Simulation summary

When gaseous Ir(EtCp)(C2H4) (name: (ethylcyclopentadienyl)(ethylene)iridium) is calculated with binary-encounter-Bethe (BEB) theory on G0W0 levels//ωB97X-D3(BJ) (remark: not checked against measurements), the total electron-impact ionization cross section Q_ion(8 eV) is 0.336 Å², the total electron-impact ionization cross section Q_ion(10 eV) is 1.86 Å², the total electron-impact ionization cross section Q_ion(12 eV) is 3.87 Å², the total electron-impact ionization cross section Q_ion(15 eV) is 7.68 Å², the total electron-impact ionization cross section Q_ion(20 eV) is 14.7 Å² and the total electron-impact ionization cross section Q_ion(30 eV) is 24.2 Å².

We ran PBEsol on r2SCAN geometries on an extra Bi atom in amorphous Ta4N (relaxed from the largest voids, mean over sites) (remark: the same calculation in r2SCAN missed its lab check; a learned potential made the glass; single hops understate the barrier to diffusion) and found that its activation energy of the lowest-barrier elementary jump is 2.42 eV and its saddle-point energy of the lowest-barrier hop relative to bulk Bi is 3.44 eV.

When an excess carbon atom in a-Ta50C25N25 (average over structural models, each at its lowest-energy site) is calculated with DFT-r2SCAN (remark: a most stable site has a host atom moved to another place, and a lower one may have been missed; a learned potential made the glass), the C–host nearest-neighbor distance is 1.91 Å and the number of nearest neighbours of C is 6.

We ran r2SCAN with a full core hole on an O atom (of a hydroxyl; neighbours In at 2.09 Å (which has 5 O), In at 2.16 Å (6 O); H at 0.986 Å; 0.99 Å from the defect) at interstitial H (charge +1; as a hydroxyl; nearest metals Ga at 2.4 Å, In at 2.5 Å, In at 2.5 Å, Zn at 2.7 Å and Ga at 2.9 Å) in amorphous In-Ga-Zn oxide (In:Ga:Zn = 1:3:2) (1 eV broadening, energy scale calibrated to ZnO's measured peak) (remark: such values missed their lab check; a learned potential made the glass) and found that its O K-edge absorption onset at a cross section of 0.25 Mb is 532.75 eV, its centroid energy of the O K-edge absorption spectrum between 528 and 548 eV is 539.34 eV, its position of the 1st of 4 absorption peaks at the O K edge is 533.9 eV, its absorption peak position E_peak at the O K edge (peak 2 of 4) is 537.8 eV, its energy of the 3rd of 4 peaks in the O K-edge XAS spectrum is 539.7 eV and its energy position of peak 4 of 4 in the O K-edge X-ray absorption near-edge structure is 545.4 eV.

We ran DFT-r2SCAN on an O atom (bonded to 3 Ga; 2.69 Å from the defect) at an O vacancy (charge 0; the missing O was bonded to 3 Ga; nearest metals Ga at 1.5 Å, Ga at 1.6 Å, Ga at 2.1 Å, Ga at 3.2 Å and Ga at 3.4 Å) in Ga2O3 in the amorphous phase (remark: not checked against measurements; a learned potential made the glass; with the core hole its sign may differ) and found that its initial-state O 1s core-level shift (CLS) from the mean O binding energy in the defect-free film is -0.42 eV and its initial-state O 1s core-level binding energy shift relative to the same atom in the defect-free structure is 0.03 eV.

We ran LAK on r2SCAN geometries on an In atom (bonded to 5 O at 2.08 to 2.30 Å) in a-InGaZnO (In:Ga:Zn = 3:1:1) (quenched structure 5, no defects) (remark: such values missed their lab check, which had only other elements; a learned potential made the glass) and found that its ¹¹⁵In quadrupolar coupling constant C_Q is -152 MHz.

When the band of the skeletal bend at CH bonded to two C and Ru (mixed with the antisymmetric Ru-C stretch of CH bonded to two C and Ru; skeletal bend at C bonded to two C, Ir and Ru; the lower in wavenumber of 2 such; 4 modes per cell) at the reacting site after the step RuCp2 → C10H9Ru* + H* (RuCp2 dissociates at a C-H bond of a ring) on Ir(111) + 1/4 ML O (fcc hollows, 2×2) (computational cell 1.0 nm² in area) is calculated with r2SCAN+rVV10 (remark: the product may have lower forms), the relative contribution of the named vibration to the band is 55 %.

We ran HISS on oxygen vacancy with incorporated sulfur near the interface between amorphous HfO2 and the amorphous InGaZnO4 beneath it (in the amorphous HfO2, 0.0 Å away from interface 1) (remark: one site in one model; a metastable level in HSE06; the passivant doesn't stay bonded at the defect; includes a wider rearrangement of the stack; the same calculation in HSE06 missed its lab check) and found that its +5/+4 trap level above the valence band edge of amorphous InGaZnO4 is 2.09 eV.